DFT results

r2SCAN run on Tl5F3Br2 (space group C2/m), (010) surface, 4.3 Å film finished: computed bandgap energy = 4.0 eV
SCAN+rVV10 run on tetragonal Rh2CsAs2 (space group I4/mmm) finished: computed bandgap energy = 0.0 eV
PBEsol run on tetragonal Ir3Nb2Mg (101) (space group P4/mmm), 11.3 Å film finished: computed bandgap energy = 0.0 eV
PBEsol run on rhombohedral Hg4MgTe5 (010) (space group R3m), 9.2 Å film finished: computed bandgap energy = 0.9 eV
PBEsol run on chalcopyrite copper indium sulfide (remark: doubtful: the gap is so narrow that the bands may be crossed or inverted) finished: computed bandgap energy = 0.0 eV [measured: band gap 1.5 eV (chalcopyrite)]
HSE06 run on TiPd2Sn (space group I4/mmm) finished: computed bandgap energy = 0.0 eV
HSE06 run on monoclinic AlGa2As3 (space group C2) finished: computed bandgap energy = 1.7 eV
LDA run on tetragonal Ag5Hf (space group P4/mmm) finished: computed bandgap energy = 0.0 eV